{"formula": "bare Ru(0001) versus methylated amorphous SiO2 (a model of SiOCH), with 2.8 Si-CH3 and 1.4 OH per nm²", "case": "initial uptake of bis(ethylcyclopentadienyl)ruthenium after the inhibitor bis(dimethylamino)dimethylsilane (100 Pa; a layer with a one-molecule gap in each cell wherever it stays, which leaves SiOCH with none), gas-phase precursor at a pressure of 10 Pa", "xc": "transition-state theory on optB88-vdW//r2SCAN+rVV10 (no better than guessing on published processes)", "remark": "r2SCAN+rVV10 missed its lab check on sticking probabilities; first steps on ideal surfaces, not a film's selectivity; one patch of a glass that a learned potential made; the slab may have a lower form; this approach missed its lab check on selectivity; uptake on Ru(0001) may be too high; uptake on SiOCH may be too high", "log10 of the uptake rate on Ru(0001) over that on SiOCH (250 °C)": 14.7, "log10 of the uptake rate on Ru(0001) over that on SiOCH (350 °C)": 12.3}